Computed values

r²SCAN run on Pd₆Fe₂V (Fmmm, no. 69) finished: magnetisation = 0.51 T, spin polarisation at Fermi level = -48 %